Compound & Case & Functional & Remark & σ$_{ion}$ (total, electron impact, 70 eV) [Å²] & σ$_{ion}$ (total, electron impact, 100 eV) [Å²] & σ$_{ion}$ (total, electron impact, 200 eV) [Å²] & σ$_{ion}$ (total, electron impact, 500 eV) [Å²] & σ$_{ion}$ (total, electron impact, 1000 eV) [Å²] \\
\hline
gaseous ZnEt(SMe) & name: ethyl(methanethiolato)zinc & binary-encounter-Bethe (BEB) theory on G0W0 levels//ωB97X-D3(BJ) & not checked against measurements & 16.6 & 16.0 & 12.8 & 7.78 & 4.83 \\
gaseous Se(NEt2)(OH) & name: (diethylamido)(hydroxo)selenium & binary-encounter-Bethe (BEB) theory on G0W0 levels//ωB97X-D3(BJ) & not checked against measurements & 20.5 & 19.9 & 15.7 & 9.18 & 5.55 \\
gaseous BiH2 & name: bismuth dihydride & binary-encounter-Bethe (BEB) theory on G0W0 levels//ωB97X-D3(BJ) & not checked against measurements & 6.06 & 5.41 & 3.80 & 2.03 & 1.19 \\
gaseous SeHCl & name: chlorohydridoselenium & binary-encounter-Bethe (BEB) theory on G0W0 levels//ωB97X-D3(BJ) & not checked against measurements & 8.23 & 7.70 & 5.75 & 3.21 & 1.90 \\
gaseous Ge(OEt)2 & name: diethoxogermanium & binary-encounter-Bethe (BEB) theory on G0W0 levels//ωB97X-D3(BJ) & not checked against measurements & 18.7 & 18.3 & 14.7 & 8.66 & 5.26 \\
gaseous MoCl4(NEtMe) & name: tetrachloro(ethylmethylamido)molybdenum & binary-encounter-Bethe (BEB) theory on G0W0 levels//ωB97X-D3(BJ) & not checked against measurements & 30.2 & 29.1 & 22.6 & 13.1 & 7.88 \\
gaseous SiHF2 & name: difluorosilyl radical & binary-encounter-Bethe (BEB) theory on G0W0 levels//ωB97X-D3(BJ) & not checked against measurements & 5.17 & 5.33 & 4.63 & 2.94 & 1.84 \\
gaseous GeMe3(SMe) & name: (methanethiolato)trimethylgermane & binary-encounter-Bethe (BEB) theory on G0W0 levels//ωB97X-D3(BJ) & not checked against measurements & 20.9 & 19.8 & 15.1 & 8.54 & 5.11 \\
gaseous Si(OH)(OtBu) & name: (tert-butoxo)(hydroxo)silicon & binary-encounter-Bethe (BEB) theory on G0W0 levels//ωB97X-D3(BJ) & not checked against measurements & 18.4 & 18.0 & 14.4 & 8.49 & 5.15 \\
gaseous Se(NH2) & name: amidoselenium & binary-encounter-Bethe (BEB) theory on G0W0 levels//ωB97X-D3(BJ) & not checked against measurements & 7.45 & 6.99 & 5.29 & 3.00 & 1.79 \\
gaseous ZnMe(StBu) & name: (tert-butanethiolato)(methyl)zinc & binary-encounter-Bethe (BEB) theory on G0W0 levels//ωB97X-D3(BJ) & not checked against measurements & 22.0 & 21.3 & 17.1 & 10.3 & 6.33 \\
gaseous Hf(NHtBu)(OMe)3 & name: (tert-butylamido)trimethoxohafnium & binary-encounter-Bethe (BEB) theory on Hartree-Fock orbitals with an ωB97M-V threshold & not checked against measurements & 29.2 & 29.0 & 23.7 & 14.2 & 8.67 \\